First-principles data

Calculations on cubic U₃HfN₄ (Pm-3m, no. 221) with PBEsol yield a formation energy from the elements of -1.48 eV/atom. Calculations on the (001) facet of tetragonal RhLaBN (P4/nmm, no. 129) (t_film = 22.4 Å) with PBEsol yield a work function Φ of 2.06 eV. Calculations on monoclinic Ga₄SeS₃ (Cm, no. 8) with r²SCAN+D3(BJ) yield a calculated density of 4.230 g/cm3, a ⟨d_NN⟩ of 2.344 angstrom, a length of lattice vector a of 15.82 angstrom, a unit-cell edge length b of 3.625 angstrom, a c of 6.271 angstrom and a conventional unit-cell parameter β of 97.54 degrees. With PET-MAD-S 1.6 (machine-learned potential), we obtain for tetragonal GaIn₂PSb₂ (I-4m2, no. 119) an elastic constant C44 of 34.87 GPa, a Poisson's ratio (Voigt–Reuss–Hill average) of 0.283, an empirical Vickers hardness estimate of 3.886 GPa, a longitudinal wave velocity of the polycrystalline aggregate of 3.987 km s⁻¹, a transverse acoustic velocity v_T in polycrystalline form of 2.194 km s⁻¹ and a Θ_D (elastic) of 235.1 K. With SevenNet-l3i5 (machine-learned potential), we obtain for a neutral Si-site vacancy in orthorhombic titanium monosilicide (TiSi) (Cmcm, no. 63) (supercell of 24 atoms, under titanium-rich conditions) a ΔE_f of 0.47 eV. Calculations on pyrite iridium(IV) oxide with HSE06 yield a DOS within ~0.4 eV of E_F of 0.529 states/eV per atom. Calculations on a neutral C-on-Si antisite (next to 1 C) in monoclinic SnSi₄C₂Ge₃ (Cm, no. 8) (30-atom host supercell) with LDA yield a DOS within ~0.4 eV of E_F of 0.155 states/eV per atom. Calculations on the (100) facet of rutile-type silicon(IV) oxide (t_film = 6.3 Å) with PBEsol yield a VBM depth below vacuum of 8.74 eV. In the lab, SiO2 (amorphous) shows an ionisation energy of 9.4 eV. Calculations on the (110) facet of cubic AgAuCaSr (F-43m, no. 216) (t_film = 7.9 Å) with WC yield a DOS within ~0.2 eV of E_F of 0.652 states/eV per atom. With rev-vdW-DF2, we obtain for the (11-20) facet of rhombohedral Ca₄N₂BrI (R-3m, no. 166) (t_film = 5.6 Å) a VBM depth below vacuum of 3.34 eV. With PET-OMat-S+D3(BJ) (machine-learned potential), we obtain for Na2SrCoO4 (I-4) a lowest optical phonon frequency at Γ (imaginary shown as negative) of 112.2 cm^-1. With sX-LDA, we obtain for the (010) surface of Pb3S2Se (C2/c) (12.7 Å film) an electron affinity χ of 3.69 eV. With r2SCAN, we obtain for a neutral W-site vacancy (next to 2 Mo, 1 Nb and 5 W) in monoclinic Mo₂W₅Nb (C2/m, no. 12) (24-atom host supercell) a DOS within ~0.4 eV of E_F of 0.555 states/eV per atom. With r²SCAN+D3(BJ)-ATM, we obtain for CsTiO6I (P312) a calculated max. energy gap near E_F of 2.532 eV and a calculated E_LUMO − E_HOMO of 2.532 eV. With PET-OMAD-S (machine-learned potential), we obtain for the (100) surface of Nb6WPt (I4/mmm) (9.2 Å film) a surface energy γ of 2.29 J/m^2. Calculations on the (110) surface of La2ScAg (P4mm) (20.1 Å film) with WC (remark: doubtful: it includes the strain energy of another functional's geometry) yield a surface energy γ of 1.03 J/m^2. With PBEsol, we obtain for a neutral Ar interstitial in KAuHgS2 (P-1) (30-atom cell, from the pure elements) a ΔE_f of 1.36 eV. Calculations on the (001) facet of tetragonal NbTi₂CN₂ (I4/mmm, no. 139) (t_film = 12.8 Å) with HSE06 yield a DOS within ~0.2 eV of E_F of 0.261 states/eV per atom. With HSE06+D3(BJ), we obtain for WMoS3Te (R3m) a calculated max. energy gap near E_F of 0.869 eV and a calculated E_LUMO − E_HOMO of 0.869 eV. Calculations on Be incorporated on the Zn sublattice in tetragonal copper zinc tin sulphide (Cu₂ZnSnS₄) (I-42m, no. 121) (1 of 4 replaced) with r2SCAN yield a ΔE_sub of -0.20 eV. With r²SCAN+SOC, we obtain for the (10-10) facet of hexagonal Rh₃W (P6₃/mmc, no. 194) (t_film = 9.4 Å) (remark: doubtful: it includes the strain energy of another functional's geometry) a surface energy γ of 2.62 J/m^2. With PET-OMat-S (machine-learned potential), we obtain for orthorhombic Au₃RhNi₂Ag₆ (Cmmm, no. 65) a G_VRH of 32.56 GPa, an aggregate Young's modulus Y (VRH) of 89.35 GPa, a Γ-point frequency of the computational cell's topmost phonon branch of 199.3 cm^-1, an Ag₂NiAu–Ag₂RhAu mixing energy (P4/mmm endmembers as reference) of 1.902 meV per atom, a Poisson's ratio (Voigt–Reuss–Hill average) of 0.372 and a longitudinal wave velocity of the polycrystalline aggregate of 3.594 km s⁻¹. Calculations on the (110) facet of cubic AlRuMnTi (F-43m, no. 216) (t_film = 8.4 Å) with r2SCAN (remark: doubtful: it includes the strain energy of another functional's geometry) yield a surface energy γ of 2.00 J/m^2. Calculations on a neutral monovacancy (site 1 of 2) in tetragonal germanium (Ge) (P4₂/mnm, no. 136) (48-atom host supercell) with r2SCAN yield an average outward relaxation of the first-neighbor shell around the defect of -0.142 angstrom and a largest displacement of a host atom of 0.143 angstrom.